HSE run on CrPt₅ (#123), (101)-oriented surface, 10.6 Å thick finished: computed energy gap = 0.00 eV
HSE run on Sc₂CoAl₃ (#194), (101̄0)-oriented surface, 13.6 Å thick finished: computed energy gap = 0.00 eV
GW (G₀W₀@r2SCAN) run on BiSb₃Ge₂O₁₀ (#1) finished: computed energy gap = 4.12 eV
GGA-PBEsol run on In₂Ga₂AsSb₃ (#156), (112̄0)-oriented surface, 8.8 Å thick finished: computed energy gap = 0.95 eV